Calculated properties

## Au2 Rh1 Sc1 in I4/mmm, scandium-site hafnium (Hf_Sc), 1 in 9
PBEsol results
substitutional energy: -0.16 eV